Pca2_1 Hf0.5Zr0.5O2 (101) slab in vacuum (8 cation layers), polar axis c, Hf and Zr in alternate planes, at -1.5% biaxial strain, with 1 × (OH⁻ added on the positive face and H⁺ added on the negative face) per 36 Å² cell by r2SCAN+rVV10 (remark: not checked against measurements) -> cation Bader charge averaged over cation layer 1 (layer 1 at the positive polar face) 2.60 e, cation Bader charge averaged over cation layer 2 (layer 1 at the positive polar face) 2.65 e, cation Bader charge averaged over cation layer 3 (layer 1 at the positive polar face) 2.67 e, cation Bader charge averaged over cation layer 4 (layer 1 at the positive polar face) 2.67 e, cation Bader charge averaged over cation layer 5 (layer 1 at the positive polar face) 2.67 e, cation Bader charge averaged over cation layer 6 (layer 1 at the positive polar face) 2.67 e
freestanding (101)-oriented tetragonal HfO2 (P42/nmc) thin film with a thickness of 5 cation layers, indexed on a 3.6 × 3.6 × 5.2 Å cell, with 4 × (O replaced by 2 F) on each face per 45 Å² cell by r2SCAN+rVV10 (remark: not checked against measurements; it may have no barrier to the lower form; only metastable) -> mean Bader charge of the cations in cation layer 1, counted inward from the surface and averaged over the two faces 2.74 e, mean Bader charge of the cations in cation layer 2, counted inward from the surface and averaged over the two faces 2.67 e, mean Bader charge of the cations in cation layer 3, counted inward from the surface and averaged over the two faces 2.67 e
free-standing (010) slab of antipolar orthorhombic (Pbca) ZrO2 with 6 cation layers, indexed on a 10.1 × 5.3 × 5.1 Å cell, with 2 × (O replaced by NH) on each face per 51 Å² cell by r2SCAN+rVV10 (remark: not checked against measurements) -> mean Bader charge of the cations in cation layer 1, counted inward from the surface and averaged over the two faces 2.56 e, mean Bader charge of the cations in cation layer 2, counted inward from the surface and averaged over the two faces 2.65 e, mean Bader charge of the cations in cation layer 3, counted inward from the surface and averaged over the two faces 2.68 e